Calculations on interstitial F next to interstitial H in monoclinic IGZO [P2/m, No. 10] (ordered-cation model, N↑ − N↓ equivalent to 1 μB at q = +1 and 0 μB at q = 0) with DD-r²SCAN (remark: the same atoms are lower as another defect; such values missed their lab check) yield an E_rel (q = +1, from the q = 0 geometry) of 1.18 eV, an electron–phonon coupling strength (Huang–Rhys factor) in charge state +1, from the geometry of charge state 0 of 37, an effective phonon energy at charge +1, +1/0 configuration coordinate of 27 meV, an E_rel (q = 0, from the q = +1 geometry) of 1.48 eV, an electron–phonon coupling strength (Huang–Rhys factor) in charge state 0, from the geometry of charge state +1 of 42 and an effective phonon energy at charge 0, +1/0 configuration coordinate of 32 meV.
With DD-r²SCAN, we obtain for interstitial Si in 4H-SiC [P63mc] (net spin 1 μB at charge -1 and 0 μB at charge -2) (remark: one charge is never the lowest (negative U); such values missed their lab check) an E_rel (q = -1, from the q = -2 geometry) of 0.55 eV, an electron–phonon coupling strength (Huang–Rhys factor) in charge state -1, from the geometry of charge state -2 of 11, an effective phonon energy at charge -1, -1/-2 configuration coordinate of 45 meV, an E_rel (q = -2, from the q = -1 geometry) of 0.50 eV, an electron–phonon coupling strength (Huang–Rhys factor) in charge state -2, from the geometry of charge state -1 of 9.4 and an effective phonon energy at charge -2, -1/-2 configuration coordinate of 47 meV.
Calculations on Co incorporated on the Hf sublattice in baddeleyite-type hafnium oxide (net spin moment: 3 μB for charge +2, 2 μB for charge +1, metastable defect configuration for charge +1) with HISS (remark: the same atoms are lower as another defect; the spin is unsure; a lower electronic state was found; such values missed their lab check) yield an E_rel (q = +2, from the q = +1 geometry) of 1.19 eV, an electron–phonon coupling strength (Huang–Rhys factor) in charge state +2, from the geometry of charge state +1 of 40, an effective phonon energy at charge +2, +2/+1 configuration coordinate of 24 meV, an E_rel (q = +1, from the q = +2 geometry) of 1.14 eV, an electron–phonon coupling strength (Huang–Rhys factor) in charge state +1, from the geometry of charge state +2 of 41 and an effective phonon energy at charge +1, +2/+1 configuration coordinate of 23 meV.
With DFT-HSE06, we obtain for interstitial Ru in wurtzite gallium nitride [P63mc, No. 186] (spin magnetic moments of 0 and 1 μB in charge states +2 and +1, respectively) (remark: one charge is never the lowest (negative U); such values missed their lab check) an E_rel (q = +2, from the q = +1 geometry) of 0.96 eV, an electron–phonon coupling strength (Huang–Rhys factor) in charge state +2, from the geometry of charge state +1 of 26, an effective phonon energy at charge +2, +2/+1 configuration coordinate of 33 meV, an effective phonon energy at charge +1, +2/+1 configuration coordinate of 30 meV and a PL band width W(0 K) for hole capture by the +1 state of 0.46 eV.
Calculations on the vacancy next to interstitial Li in c-silicon (spin magnetic moments of 2 and 3 μB in charge states +1 and 0, respectively) with DD-r²SCAN (remark: the spin is unsure; such values missed their lab check) yield an E_rel (q = +1, from the q = 0 geometry) of 0.13 eV, an electron–phonon coupling strength (Huang–Rhys factor) in charge state +1, from the geometry of charge state 0 of 6.7, an effective phonon energy at charge +1, +1/0 configuration coordinate of 19 meV, an E_rel (q = 0, from the q = +1 geometry) of 0.16 eV, an electron–phonon coupling strength (Huang–Rhys factor) in charge state 0, from the geometry of charge state +1 of 5.9 and an effective phonon energy at charge 0, +1/0 configuration coordinate of 27 meV.
With HISS, we obtain for the N vacancy in wurtzite aluminum nitride [P63mc, No. 186] (spin magnetic moments of 0 and 1 μB in charge states -1 and -2, respectively) (remark: the spin is unsure; a lower electronic state was found; such values missed their lab check) an E_rel (q = -1, from the q = -2 geometry) of 1.09 eV, an electron–phonon coupling strength (Huang–Rhys factor) in charge state -1, from the geometry of charge state -2 of 27, an effective phonon energy at charge -1, -1/-2 configuration coordinate of 36 meV, an E_rel (q = -2, from the q = -1 geometry) of 1.00 eV, an electron–phonon coupling strength (Huang–Rhys factor) in charge state -2, from the geometry of charge state -1 of 25 and an effective phonon energy at charge -2, -1/-2 configuration coordinate of 35 meV.
With DFT-HSE06, we obtain for interstitial H next to interstitial O in beta-silicon nitride [P63/m, No. 176] (net spin moment: 1 μB for charge -2, 0 μB for charge -3, metastable defect configuration for charge -2) (remark: one charge is never the lowest (negative U); the pair isn't bound at some charges; such values missed their lab check) an E_rel (q = -2, from the q = -3 geometry) of 1.27 eV, an electron–phonon coupling strength (Huang–Rhys factor) in charge state -2, from the geometry of charge state -3 of 20, an effective phonon energy at charge -2, -2/-3 configuration coordinate of 57 meV, an E_rel (q = -3, from the q = -2 geometry) of 1.74 eV, an electron–phonon coupling strength (Huang–Rhys factor) in charge state -3, from the geometry of charge state -2 of 21 and an effective phonon energy at charge -3, -2/-3 configuration coordinate of 77 meV.
Calculations on As incorporated on the O sublattice in α-quartz silica [P3221, No. 154] (spin magnetic moments of 1 and 0 μB in charge states 0 and -1, respectively) with DFT-HSE06 (remark: a lower state was found; such values missed their lab check) yield an E_rel (q = 0, from the q = -1 geometry) of 0.98 eV, an electron–phonon coupling strength (Huang–Rhys factor) in charge state 0, from the geometry of charge state -1 of 19, an effective phonon energy at charge 0, 0/-1 configuration coordinate of 39 meV, an E_rel (q = -1, from the q = 0 geometry) of 0.97 eV, an electron–phonon coupling strength (Huang–Rhys factor) in charge state -1, from the geometry of charge state 0 of 19 and an effective phonon energy at charge -1, 0/-1 configuration coordinate of 40 meV.
Calculations on interstitial Au in alpha-alumina (spin magnetic moments of 1 and 0 μB in charge states +2 and +1, respectively) with DD-r²SCAN (remark: the same atoms are lower as another defect; it has rearranged away from the named sites; such values missed their lab check) yield an E_rel (q = +2, from the q = +1 geometry) of 1.42 eV, an electron–phonon coupling strength (Huang–Rhys factor) in charge state +2, from the geometry of charge state +1 of 61, an effective phonon energy at charge +2, +2/+1 configuration coordinate of 18 meV, an E_rel (q = +1, from the q = +2 geometry) of 1.77 eV, an electron–phonon coupling strength (Huang–Rhys factor) in charge state +1, from the geometry of charge state +2 of 80 and an effective phonon energy at charge +1, +2/+1 configuration coordinate of 18 meV.
Calculations on interstitial C in monoclinic gallium oxide (spin magnetic moments of 0 and 1 μB in charge states +4 and +3, respectively) with DFT-r2SCAN (remark: one charge is never the lowest (negative U); from an extrapolated curve; such values missed their lab check) yield an E_rel (q = +3, from the q = +4 geometry) of 1.85 eV and an electron–phonon coupling strength (Huang–Rhys factor) in charge state +3, from the geometry of charge state +4 of 38.
Calculations on Os incorporated on the Zr sublattice in monoclinic zirconia (spin magnetic moments of 3 and 2 μB in charge states +1 and 0, respectively) with DFT-r2SCAN (remark: such values missed their lab check) yield an E_rel (q = +1, from the q = 0 geometry) of 0.75 eV, an electron–phonon coupling strength (Huang–Rhys factor) in charge state +1, from the geometry of charge state 0 of 13, an effective phonon energy at charge +1, +1/0 configuration coordinate of 49 meV, an E_rel (q = 0, from the q = +1 geometry) of 0.75 eV, an electron–phonon coupling strength (Huang–Rhys factor) in charge state 0, from the geometry of charge state +1 of 13 and an effective phonon energy at charge 0, +1/0 configuration coordinate of 48 meV.
With DFT-r2SCAN, we obtain for interstitial Mn in diamond-cubic germanium (spin magnetic moments of 5 and 4 μB in charge states +2 and +1, respectively) (remark: such values missed their lab check) an E_rel (q = +2, from the q = +1 geometry) of 0.06 eV, an electron–phonon coupling strength (Huang–Rhys factor) in charge state +2, from the geometry of charge state +1 of 4.6, an effective phonon energy at charge +2, +2/+1 configuration coordinate of 14 meV, an effective phonon energy at charge +1, +2/+1 configuration coordinate of 14 meV and a PL band width W(0 K) for hole capture by the +1 state of 0.07 eV.